Formula & Symmetry & Method & Density of states within about 0.2 eV of the Fermi level [states/eV per atom] \\
\hline
Ti2W3 & C2/m & PBE+SOC & 1.066 \\